monoclinic Ba<sub>2</sub>AgAu<sub>2</sub> in C2/m
functional: DFT-r2SCAN
interband imaginary permittivity ε″ at 0.5 eV: 52
interband imaginary permittivity ε″ at 0.75 eV: 37
interband imaginary permittivity ε″ at 1 eV: 24
interband imaginary permittivity ε″ at 1.25 eV: 19
interband imaginary permittivity ε″ at 1.5 eV: 17
interband imaginary permittivity ε″ at 2 eV: 11